DFT results

Within rev-vdW-DF2, CH2C(CH)NH2* → CH2C(CH)NH* + H*, Al/Cu-terminated θ-CuAl2(101) (remark: this method missed its lab check; the surface itself rearranges) is found to have an Ea from the adsorbed reactant of 1.28 eV.